Computed values

* triclinic Ge$_4$C in P-1, No. 2: HSE03 electronic density of states near the Fermi level (within about 0.4 eV) 0.043 states/eV per atom
* monoclinic Y$_4$AlSe$_2$ in P2$_1$/m, No. 11: DFT (LDA) electronic density of states near the Fermi level (within about 0.4 eV) 0.703 states/eV per atom
* tetragonal WRu$_5$Si$_4$ in P4/mmm, No. 123, Pd substituting for Ru (Pd$_{\mathrm{Ru}}$) (8-fold site), doped with 20% palladium: DFT (PBEsol) (remark: doubtful) electronic density of states near the Fermi level (within about 0.4 eV) 0.378 states/eV per atom
* tetragonal ordered CaGa$_{2.5}$Al$_{1.5}$ in P-4m2, No. 115: SOGGA electronic density of states near the Fermi level (within about 0.4 eV) 0.269 states/eV per atom
* 6R-TaSe$_2$: optB88-vdW electronic density of states near the Fermi level (within about 0.4 eV) 0.582 states/eV per atom
* trigonal NbMoSeTe$_3$ in P3m1, No. 156, Sb substituting for Nb (Sb$_{\mathrm{Nb}}$), 1 in every 4 substituted: r²SCAN+rVV10 (remark: doubtful) electronic density of states near the Fermi level (within about 0.4 eV) 0.318 states/eV per atom, total spin magnetic moment of the cell 0.000 Bohr magnetons, maximum site-projected spin moment 0.000 Bohr magnetons
* SrYIr4 in F-43m: DFT (PBEsol) electronic density of states near the Fermi level (within about 0.4 eV) 0.783 states/eV per atom
* rhombohedral Sc$_4$IrNiCu$_2$ in R-3m, No. 166, neutral missing Ir atom (v$_{\mathrm{Ir}}$), simulation box of 32 atoms: r²SCAN+SOC electronic density of states near the Fermi level (within about 0.4 eV) 0.654 states/eV per atom
* trigonal Hf$_5$TaC$_4$N$_2$ in P-3m1, No. 164, neutral missing Hf atom (v$_{\mathrm{Hf}}$) (site 3 of 3), simulation box of 36 atoms: DFT (r2SCAN) electronic density of states near the Fermi level (within about 0.4 eV) 0.185 states/eV per atom
* tetragonal MnCuZn$_6$ in P4/mmm, No. 123, neutral Mn-on-Cu antisite (Mn$_{\mathrm{Cu}}$), simulation box of 32 atoms: DFT (r2SCAN) electronic density of states near the Fermi level (within about 0.4 eV) 0.319 states/eV per atom, DOS spin polarization near E$_F$ -33.46 %, total spin magnetic moment of the cell 17.32 Bohr magnetons, maximum site-projected spin moment 3.796 Bohr magnetons
* tetragonal V$_2$W in I4/mmm, No. 139: DFT (r2SCAN) electronic density of states near the Fermi level (within about 0.4 eV) 1.177 states/eV per atom
* tetragonal Hf$_4$Pd in I4/mmm, No. 139, Nb substituting for Hf (Nb$_{\mathrm{Hf}}$) (13-fold site), 1 in every 20 substituted: DFT (r2SCAN) electronic density of states near the Fermi level (within about 0.4 eV) 0.946 states/eV per atom
* hexagonal ordered ZrPtGa$_{0.5}$Al$_{0.5}$ in P-6m2, No. 187, Hg substituting for Ga (Hg$_{\mathrm{Ga}}$), 1 in every 6 substituted: TM electronic density of states near the Fermi level (within about 0.4 eV) 0.646 states/eV per atom
* full-Heusler MnCo$_2$Al, Ni substituting for Co (Ni$_{\mathrm{Co}}$), doped with 25% nickel: WC electronic density of states near the Fermi level (within about 0.4 eV) 0.503 states/eV per atom, DOS spin polarization near E$_F$ 45.79 %, total spin magnetic moment of the cell 8.886 Bohr magnetons, maximum site-projected spin moment 2.781 Bohr magnetons
* tetragonal CaAu$_6$Si$_2$ in P4/mmm, No. 123, Cu substituting for Au (Cu$_{\mathrm{Au}}$) (14-fold site), 1 in every 24 substituted: hybrid DFT (HSE06) electronic density of states near the Fermi level (within about 0.4 eV) 0.247 states/eV per atom
* monoclinic ordered Sn$_{0.5}$GeSi$_{1.5}$C in Pm, No. 6: DFT (LDA) electronic density of states near the Fermi level (within about 0.4 eV) 0.246 states/eV per atom
* hexagonal TiNbMo$_2$N$_4$ in P-6m2, No. 187, neutral Nb-on-Mo antisite (Nb$_{\mathrm{Mo}}$), simulation box of 32 atoms: v2-sregTM electronic density of states near the Fermi level (within about 0.4 eV) 0.387 states/eV per atom
* hexagonal Zr$_6$MnSn$_2$ in P-62m, No. 189: DFT (LDA) electronic density of states near the Fermi level (within about 0.4 eV) 0.998 states/eV per atom
* orthorhombic Cu$_5$Hg$_2$Ga in Fmmm, No. 69: WC electronic density of states near the Fermi level (within about 0.4 eV) 0.236 states/eV per atom
* triclinic Hf$_4$NO in P-1, No. 2, neutral B interstitial (B$_{\mathrm{i}}$), simulation box of 36 atoms: DFT (PBEsol) electronic density of states near the Fermi level (within about 0.4 eV) 0.449 states/eV per atom
* orthorhombic ordered Sc$_4$Se$_{0.5}$S$_{2.5}$ in Immm, No. 71: DFT (r2SCAN) electronic density of states near the Fermi level (within about 0.4 eV) 0.570 states/eV per atom, ΔH$_{mix}$ relative to Sc$_4$S$_3$ (Cmmm) and Sc$_4$Se$_3$ (Cmmm) 0.328 meV/atom
* InTe in Fm-3m, Pb substituting for In, 1 in 16: r²SCAN+SOC electronic density of states near the Fermi level (within about 0.4 eV) 0.429 states/eV per atom
* Hf2NbB6 in P6/mmm: rSCAN electronic density of states near the Fermi level (within about 0.4 eV) 0.207 states/eV per atom
* hexagonal MoMnGaC in P6$_3$mc, No. 186, Si substituting for C (Si$_{\mathrm{C}}$), 1 in every 8 substituted: r²SCAN+rVV10 electronic density of states near the Fermi level (within about 0.4 eV) 0.436 states/eV per atom, DOS spin polarization near E$_F$ -18.28 %, total spin magnetic moment of the cell 16.86 Bohr magnetons, maximum site-projected spin moment 2.982 Bohr magnetons
* tetragonal CrTiZrN$_3$ in I4mm, No. 107: hybrid DFT (HSE06) electronic density of states near the Fermi level (within about 0.4 eV) 0.263 states/eV per atom, DOS spin polarization near E$_F$ -7.24 %, maximum site-projected spin moment 2.827 Bohr magnetons
* RhNiAuIn in F-43m, neutral Ni vacancy, 32-atom cell: r²SCAN+rVV10 electronic density of states near the Fermi level (within about 0.4 eV) 0.580 states/eV per atom
* hexagonal Nb$_4$AlC$_2$As in P-6m2, No. 187, neutral Al-on-As antisite (Al$_{\mathrm{As}}$), simulation box of 32 atoms: DFT (PBEsol) electronic density of states near the Fermi level (within about 0.4 eV) 0.362 states/eV per atom
* cubic ScTaCr$_4$ in F-43m, No. 216, Mo substituting for Ta (Mo$_{\mathrm{Ta}}$), doped with 25% molybdenum: DFT (r2SCAN) electronic density of states near the Fermi level (within about 0.4 eV) 0.564 states/eV per atom
* monoclinic Sn$_2$Ge$_5$ in Cm, No. 8, As substituting for Ge (As$_{\mathrm{Ge}}$) (site 3 of 10), 1 in every 30 substituted: DFT (PBEsol) electronic density of states near the Fermi level (within about 0.4 eV) 0.142 states/eV per atom
* triclinic LaAu$_9$Zn$_3$ in P-1, No. 2, neutral missing Zn atom (v$_{\mathrm{Zn}}$) (6-fold site), simulation box of 26 atoms: SOGGA electronic density of states near the Fermi level (within about 0.4 eV) 0.343 states/eV per atom
* monoclinic ZrNb$_4$CrC$_6$ in P2/m, No. 10, neutral missing Nb atom (v$_{\mathrm{Nb}}$) (site 2 of 2), simulation box of 24 atoms: HSE12s (remark: not the ground state) electronic density of states near the Fermi level (within about 0.4 eV) 0.208 states/eV per atom, DOS spin polarization near E$_F$ 16.98 %, total spin magnetic moment of the cell 4.296 Bohr magnetons, maximum site-projected spin moment 2.618 Bohr magnetons
* monoclinic MnRh$_2$TeO$_8$ in P2/m, No. 10: DFT (r2SCAN) electronic density of states near the Fermi level (within about 0.4 eV) 0.307 states/eV per atom, DOS spin polarization near E$_F$ 29.86 %, maximum site-projected spin moment 2.844 Bohr magnetons